Calculated properties

NbCd8Zn7Si16P32 in I-4 by r²SCAN → ΔEf -0.3 eV atom⁻¹
La-Tc-Sn compound La5TcSn2 in Pnma by r²SCAN+rVV10 → ΔEf -0.6 eV atom⁻¹
copper aluminum tungsten oxide CuAl8W7O32 in C2 by r²SCAN+U → ΔEf -2.6 eV atom⁻¹
Bi2TeS2 in Pnma by r²SCAN+rVV10 → ΔEf -0.3 eV atom⁻¹